DFT results

Compound  Symmetry  System  Theory  Calculated widest gap near the Fermi level [eV]  Calculated gap between filled and empty levels [eV]  experiment
8H-SiC  P63mc  Se substituting for C (site 4 of 4), 3.12% Se  HSE06  0.582  0.582  undoped SiC (8H, P63mc): band gap = 2.86 eV (indirect, exciton gap)